* the first intermediate in the aqueous cleavage of the Si-Si bond of Si(OH)F-Si on an edge of a ten-atom cage cut from silicon and capped with H, as on a (100) face (a cluster model of silicon) by NH2O⁻, 3 further explicit waters, etchant at 1 mol/L, associative path; at this point: adduct: B3LYP-D4/C-PCM Si-Si distance (bond to the leaving group) 2.370 Å
* intermediate in the aqueous cleavage of the Si-Si bond of SiF3-SiH2CH3 (a cluster model of carbon-doped silicon) by HF, 3 further explicit waters, etchant at 1 mol/L, associative path; at this point: adduct: B3LYP-D4/C-PCM Si-Si distance (bond to the leaving group) 2.343 Å
* intermediate in the aqueous oxidation of the Si-Si bond of SiH2(SiH3)-SiH3 (a cluster model of silicon) by H2O2, 6 further explicit waters, etchant at 1 mol/L, multistep oxidation; at this point: with the bond whole: B3LYP-D4/C-PCM Si-Si distance (bond to the leaving group) 2.360 Å
* first transition structure for aqueous HF2⁻ scission of the Si-Si bond of the silicon cluster model SiH(SiH3)2-SiH3, 6 further explicit waters, etchant at 1 mol/L, associative path; at this point: Si-F forms: B3LYP-D4/C-PCM Si-Si distance (bond to the leaving group) 2.409 Å, magnitude of the imaginary frequency 92 cm-1, Si-F distance (forming bond) 2.161 Å, angle between the forming bond and the bond to the leaving group 176 degrees
* the second transition state in the aqueous cleavage of the Si-Si bond of SiH(SiH3)(OH)-SiH3 (a cluster model of silicon) by HF with H3O⁺, 3 further explicit waters, etchant at 1 mol/L, its parts already together, associative path; at this point: H transfer: B3LYP-D4/C-PCM Si-Si distance (bond to the leaving group) 2.349 Å, magnitude of the imaginary frequency 472 cm-1
* the first transition state in the aqueous oxidation of the Si-Si bond of SiH(SiH3)2-SiH3 (a cluster model of silicon) by HO2⁻, 2 further explicit waters, etchant at 1 mol/L, multistep oxidation; at this point: Si-O forms: B3LYP-D4/C-PCM Si-Si distance (bond to the leaving group) 2.337 Å, magnitude of the imaginary frequency 48 cm-1
* the second intermediate in the aqueous cleavage of the Si-Si bond of SiH(OH)-SiH2 in the ring SiH(OH)(SiH2)5 (a cluster model of amorphous silicon) by HF2⁻, 3 further explicit waters, etchant at 1 mol/L, associative path; at this point: with the bond broken and a new group on the center: B3LYP-D4/C-PCM Si-Si distance (bond to the leaving group) 4.285 Å, Si-F distance (new bond) 1.648 Å, angle between the new bond and the bond to the leaving group 115 degrees
* the first transition state in the aqueous oxidation of the Si-Si bond of Si(SiH3)(OH)2-SiH3 (a cluster model of silicon) by H2O2, 6 further explicit waters, etchant at 1 mol/L, multistep oxidation; at this point: Si-O forms and H transfer: B3LYP-D4/C-PCM Si-Si distance (bond to the leaving group) 2.363 Å, magnitude of the imaginary frequency 468 cm-1, Si-O distance (forming bond) 2.042 Å, angle between the forming bond and the bond to the leaving group 86 degrees
* first transition state in the aqueous cleavage of the Si-Si bond of SiF-Si at a corner of a ten-atom cage cut from silicon and capped with H, as on a (111) face (a cluster model of silicon) by water (helped by H3PO4), 3 further explicit waters, etchant at 1 mol/L, associative path; at this point: Si-O forms: B3LYP-D4/C-PCM Si-Si distance (bond to the leaving group) 2.408 Å, magnitude of the imaginary frequency 46 cm-1, Si-O distance (forming bond) 1.920 Å, angle between the forming bond and the bond to the leaving group 84 degrees
* fourth transition state in the aqueous cleavage of the Si-Si bond of SiH2F-SiH3 (a cluster model of silicon) by NH2O⁻, 3 further explicit waters, etchant at 1 mol/L, associative path; at this point: H transfer: B3LYP-D4/C-PCM Si-Si distance (bond to the leaving group) 4.263 Å, magnitude of the imaginary frequency 982 cm-1
* INT2 for cleavage of the Si-Si bond of the silicon model cluster SiH2(OH)-SiH3 by NH2O⁻ in aqueous solution, 3 further explicit waters, etchant at 1 mol/L, associative path; at this point: with the bond broken and a new group on the center: B3LYP-D4/C-PCM Si-Si distance (bond to the leaving group) 4.338 Å
* second transition state in the aqueous cleavage of the Si-Si bond of Si(OH)-Si at a corner of a ten-atom cage cut from silicon and capped with H, as on a (111) face (a cluster model of silicon) by HF with H3O⁺, 3 further explicit waters, etchant at 1 mol/L, its parts already together, associative path; at this point: Si-Si breaks and 3 H transfers: B3LYP-D4/C-PCM Si-Si distance (bond to the leaving group) 4.413 Å, magnitude of the imaginary frequency 653 cm-1
* bimolecular oxidative-addition reaction between RhH(PF3)3(g) and Si2H6(g) producing RhH(SiH3)2(PF3)3(g): ωB97X-D3(BJ) Si-Si distance (broken bond, in the product) 3.00 Å, Si-Si Mayer bond order (broken bond, in the product) 0.14, Rh-Si distance (shorter new bond in the product) 2.39 Å, Rh-Si Mayer bond order (shorter new bond in the product) 0.79, Rh-Si distance (longer new bond in the product) 2.40 Å, Rh-Si Mayer bond order (longer new bond in the product) 0.81
* second transition state in the aqueous cleavage of the Si-Si bond of Si(OH)3-Si(OH)3 (a cluster model of silicon) by HF, 3 further explicit waters, etchant at 1 mol/L, associative path; at this point: Si-Si breaks: B3LYP-D4/C-PCM Si-Si distance (bond to the leaving group) 3.038 Å, magnitude of the imaginary frequency 102 cm-1
* second intermediate in the aqueous oxidation of the Si-Si bond of SiH2(OH)-SiH3 (a cluster model of silicon) by H2O2 with HCl, 3 further explicit waters, etchant at 1 mol/L, its parts already together, multistep oxidation; at this point: adduct: B3LYP-D4/C-PCM Si-Si distance (bond to the leaving group) 2.349 Å
* first transition state in the aqueous cleavage of the Si-Si bond of SiH(OSiH3)2-SiH3 (a cluster model of silicon's native oxide) by HF2⁻ with NH4⁺, 3 further explicit waters, etchant at 1 mol/L, its parts already together, associative path; at this point: Si-F forms and 2 H transfers: B3LYP-D4/C-PCM Si-Si distance (bond to the leaving group) 2.340 Å, magnitude of the imaginary frequency 70 cm-1, Si-F distance (forming bond) 2.598 Å, angle between the forming bond and the bond to the leaving group 72 degrees
* the second transition state in the aqueous cleavage of the Si-Si bond of Si(SiH3)F2-SiH3 (a cluster model of silicon) by HF2⁻, 2 further explicit waters, etchant at 1 mol/L, associative path; at this point: Si-Si breaks: B3LYP-D4/C-PCM Si-Si distance (bond to the leaving group) 3.195 Å, magnitude of the imaginary frequency 68 cm-1
* intermediate formed when HO2⁻ oxidizes the Si-Si bond of the silicon model cluster SiF3-SiH2OH in water, 3 further explicit waters, etchant at 1 mol/L, multistep oxidation; at this point: adduct: B3LYP-D4/C-PCM Si-Si distance (bond to the leaving group) 2.361 Å, Si-O distance (new bond) 1.761 Å, angle between the new bond and the bond to the leaving group 88 degrees
* intermediate in the aqueous cleavage of the Si-Si bond of SiH3-SiH3 (a cluster model of silicon) by HF2⁻, no further explicit waters, etchant at 1 mol/L, associative path; at this point: adduct: B3LYP-D4/C-PCM Si-Si distance (bond to the leaving group) 2.346 Å, Si-F distance (new bond) 1.763 Å, angle between the new bond and the bond to the leaving group 96 degrees
* second saddle point on the aqueous OH⁻ cleavage path of the Si-Si bond of Si(SiH3)F2-SiH3 (cluster model of silicon), 4 further explicit waters, etchant at 1 mol/L, associative path; at this point: Si-Si breaks and H transfer: B3LYP-D4/C-PCM Si-Si distance (bond to the leaving group) 3.437 Å, magnitude of the imaginary frequency 90 cm-1
* first transition state in the aqueous cleavage of the Si-Si bond of SiH(OH)-Si on an edge of a ten-atom cage cut from silicon and capped with H, as on a (100) face (a cluster model of silicon) by NH2O⁻, 3 further explicit waters, etchant at 1 mol/L, associative path; at this point: Si-O forms and H transfer: B3LYP-D4/C-PCM Si-Si distance (bond to the leaving group) 2.350 Å, magnitude of the imaginary frequency 106 cm-1, Si-O distance (forming bond) 2.532 Å, angle between the forming bond and the bond to the leaving group 84 degrees
* second transition state in the aqueous cleavage of the Si-Si bond of SiF3-SiH2PH2 (a cluster model of phosphorus-doped silicon) by HF2⁻, 3 further explicit waters, etchant at 1 mol/L, associative path; at this point: Si-F forms and H transfer: B3LYP-D4/C-PCM Si-Si distance (bond to the leaving group) 2.360 Å, magnitude of the imaginary frequency 140 cm-1, Si-F distance (forming bond) 2.373 Å, angle between the forming bond and the bond to the leaving group 78 degrees
* second intermediate in the aqueous cleavage of the Si-Si bond of SiH(NH2)2-SiH3 (a cluster model of silicon-rich nitride) by HF, 3 further explicit waters, etchant at 1 mol/L, associative path; at this point: adduct: B3LYP-D4/C-PCM Si-Si distance (bond to the leaving group) 2.353 Å, Si-F distance (new bond) 1.729 Å, angle between the new bond and the bond to the leaving group 90 degrees
* the first transition state in the aqueous oxidation of the Si-Si bond of SiF3-SiH3 (a cluster model of silicon) by H2O2 with HCl, 3 further explicit waters, etchant at 1 mol/L, its parts already together, multistep oxidation; at this point: Si-O forms and H transfer: B3LYP-D4/C-PCM Si-Si distance (bond to the leaving group) 2.344 Å, magnitude of the imaginary frequency 411 cm-1, Si-O distance (forming bond) 1.949 Å, angle between the forming bond and the bond to the leaving group 91 degrees